HISS run on Rh2Ga2Ge in P-3m1, neutral H interstitial, 30-atom cell finished: near-Fermi-level density of states (DOS, window half-width ≈ 0.4 eV) = 0.298 states/eV per atom
DFT (PBEsol) run on Ti2TaFe in P4/mmm finished: near-Fermi-level density of states (DOS, window half-width ≈ 0.2 eV) = 0.809 states/eV per atom, mean carrier speed at the Fermi energy = 3.545 10⁵ m/s, G_H = 66.19 GPa, E_Hill = 176.7 GPa, c11 = 319.8 GPa, c12 = 97.74 GPa
HSE06 hybrid DFT run on FePdNi2N in P4/mmm, Mn substituting for Fe, 1 in 6 (remark: doubtful: it includes the strain energy of another functional's geometry) finished: ΔE_sub = -0.59 eV
r2SCANh run on K2Mn3S4 in P2/c (remark: not the ground state) finished: calculated largest energy gap near the Fermi level = 2.287 eV, calculated gap between the highest occupied and lowest unoccupied levels = 2.287 eV, maximum spin magnetic moment on a single atom = 4.454 μB